Simulation summary

Formula & Symmetry & System & Method & Result \\
\hline
Na$_{2}$AcBiSe$_{4}$ & P2/m & Hf$_{\mathrm{Ac}}$ center, substituted fraction x = 1/4 & PET-MAD-S 1.6 (machine-learned potential) & ΔE$_{sub}$ 1.66 eV \\
Cu$_{3}$Ni$_{6}$RuCo$_{5}$ & P31m, no. 157 & - & DFT-PBEsol & computed bandgap energy 0.00 eV \\